{"formula": "MoSSe bilayer (SeMoS/SMoSe from the bottom) at the half-way registry between AbA BcB and AbA CaC", "case": "under a normal load of 8 GPa, stacking sequence read from the bottom, uppercase = anion", "xc": "LDA", "remark": "not checked against measurements", "stacking energy (enthalpy) relative to AbA BcB [meV per unit cell]": 69.10, "interlayer spacing d (between the facing atomic planes) [Å]": 2.511}
{"formula": "WSSe bilayer (SWSe/SeWS from the bottom) at the half-way registry between AbA BcB and AbA CaC", "case": "under a normal load of 8 GPa, stacking sequence read from the bottom, uppercase = anion", "xc": "HSE06-D3(BJ) on r2SCAN+rVV10 geometries", "remark": "not checked against measurements; sensitive to the layer spacing, which this method didn't relax", "stacking energy (enthalpy) relative to AbA BcB [meV per unit cell]": 76.77}